DFT results

ZrSi₂ (#63), Zn impurity, chemical-potential range limited by precipitation of the pure elements or by vacancies forming spontaneously, without other compounds as competing phases; RPBE on r2SCAN geometries (remark: not checked against measurements); equilibrium activation energy of diffusion as an interstitial, from its most stable site (Zr-rich) 4.23 eV; equilibrium activation energy of diffusion as an interstitial, from its most stable site (Si-rich) 3.40 eV
W₂C (#162), Na impurity, chemical-potential range limited by precipitation of the pure elements or by vacancies forming spontaneously, without other compounds as competing phases; r²SCAN (remark: not checked against measurements); equilibrium activation energy of diffusion as an interstitial, from its most stable site (W-rich) 6.16 eV; equilibrium activation energy of diffusion as an interstitial, from its most stable site (C-rich) 6.20 eV
TiB₂ (#191), Fe impurity, chemical-potential range limited by precipitation of the pure elements or by vacancies forming spontaneously, without other compounds as competing phases; RPBE on r2SCAN geometries (remark: not checked against measurements; may not be converged with the cell's size; this route is in doubt); equilibrium activation energy of diffusion as an interstitial, from its most stable site (Ti-rich) 4.50 eV; equilibrium activation energy of diffusion as an interstitial, from its most stable site (B-rich) 7.33 eV
Ti₂N (#136), In impurity, chemical-potential range limited by precipitation of the pure elements or by vacancies forming spontaneously, without other compounds as competing phases; PBEsol on r2SCAN geometries (remark: not checked against measurements; a lower, disordered structure isn't counted; this route is in doubt); equilibrium activation energy of diffusion as an interstitial, from its most stable site (Ti-rich) 2.86 eV; equilibrium activation energy of diffusion as an interstitial, from its most stable site (N-rich) 5.07 eV
V2N (P-31m), dissolved Ir, rich limits set by the pure elements or spontaneous vacancies, ignoring other compounds; RPBE on r2SCAN geometries (remark: not checked against measurements); equilibrium activation energy of diffusion as an interstitial, from its most stable site (V-rich) 4.43 eV; equilibrium activation energy of diffusion as an interstitial, from its most stable site (N-rich) 5.71 eV
HfC (#225), Cd impurity, chemical-potential range limited by precipitation of the pure elements or by vacancies forming spontaneously, without other compounds as competing phases; PBEsol on r2SCAN geometries (remark: not checked against measurements); equilibrium activation energy of diffusion as an interstitial, from its most stable site (Hf-rich) 7.62 eV; equilibrium activation energy of diffusion as an interstitial, from its most stable site (C-rich) 6.86 eV
MoP (#187), Ni impurity, chemical-potential range limited by precipitation of the pure elements or by vacancies forming spontaneously, without other compounds as competing phases; optB86b-vdW on r2SCAN geometries (remark: not checked against measurements); equilibrium activation energy of diffusion as an interstitial, from its most stable site (Mo-rich) 2.95 eV; equilibrium activation energy of diffusion as an interstitial, from its most stable site (P-rich) 3.88 eV
Nb₂N (#162), In impurity, chemical-potential range limited by precipitation of the pure elements or by vacancies forming spontaneously, without other compounds as competing phases; PBEsol on r2SCAN geometries (remark: not checked against measurements; a lower, disordered structure isn't counted; this route is in doubt); equilibrium activation energy of diffusion as an interstitial, from its most stable site (Nb-rich) 6.18 eV; equilibrium activation energy of diffusion as an interstitial, from its most stable site (N-rich) 7.79 eV
IrSi (Pnma), dissolved Fe, rich limits set by the pure elements or spontaneous vacancies, ignoring other compounds; optB86b-vdW on r2SCAN geometries (remark: not checked against measurements); equilibrium activation energy of diffusion as an interstitial, from its most stable site (Ir-rich) 2.59 eV; equilibrium activation energy of diffusion as an interstitial, from its most stable site (Si-rich) 3.89 eV
TiSi2 (Cmcm), dissolved Os, rich limits set by the pure elements or spontaneous vacancies, ignoring other compounds; PBEsol on r2SCAN geometries (remark: not checked against measurements); equilibrium activation energy of diffusion as an interstitial, from its most stable site (Ti-rich) 5.43 eV; equilibrium activation energy of diffusion as an interstitial, from its most stable site (Si-rich) 4.42 eV
MoSi₂ (#139), Cd impurity, chemical-potential range limited by precipitation of the pure elements or by vacancies forming spontaneously, without other compounds as competing phases; RPBE on r2SCAN geometries (remark: not checked against measurements; may not be converged with the cell's size; a lower, disordered structure isn't counted; this route is in doubt); equilibrium activation energy of diffusion as an interstitial, from its most stable site (Mo-rich) 6.25 eV; equilibrium activation energy of diffusion as an interstitial, from its most stable site (Si-rich) 5.56 eV
TiC (#225), Os impurity, chemical-potential range limited by precipitation of the pure elements or by vacancies forming spontaneously, without other compounds as competing phases; optB86b-vdW on r2SCAN geometries (remark: not checked against measurements); equilibrium activation energy of diffusion as an interstitial, from its most stable site (Ti-rich) 7.97 eV; equilibrium activation energy of diffusion as an interstitial, from its most stable site (C-rich) 8.83 eV
RhSi (#62), Fe impurity, chemical-potential range limited by precipitation of the pure elements or by vacancies forming spontaneously, without other compounds as competing phases; optB86b-vdW on r2SCAN geometries (remark: not checked against measurements); equilibrium activation energy of diffusion as an interstitial, from its most stable site (Rh-rich) 2.42 eV; equilibrium activation energy of diffusion as an interstitial, from its most stable site (Si-rich) 3.99 eV
TaN (#189), Be impurity, chemical-potential range limited by precipitation of the pure elements or by vacancies forming spontaneously, without other compounds as competing phases; r²SCAN (remark: not checked against measurements; may not be converged with the cell's size; this route is in doubt); equilibrium activation energy of diffusion as an interstitial, from its most stable site (Ta-rich) 3.80 eV; equilibrium activation energy of diffusion as an interstitial, from its most stable site (N-rich) 6.50 eV
MoN (#62), Au impurity, chemical-potential range limited by precipitation of the pure elements or by vacancies forming spontaneously, without other compounds as competing phases; optB86b-vdW on r2SCAN geometries (remark: not checked against measurements; the perfect host can distort, which makes this less sure; this route is in doubt); equilibrium activation energy of diffusion as an interstitial, from its most stable site (Mo-rich) 7.45 eV; equilibrium activation energy of diffusion as an interstitial, from its most stable site (N-rich) 8.53 eV
Ti₅Si₃ (#193), Nb impurity, chemical-potential range limited by precipitation of the pure elements or by vacancies forming spontaneously, without other compounds as competing phases; optB86b-vdW on r2SCAN geometries (remark: not checked against measurements); equilibrium activation energy of diffusion as an interstitial, from its most stable site (Ti-rich) 3.20 eV; equilibrium activation energy of diffusion as an interstitial, from its most stable site (Si-rich) 4.44 eV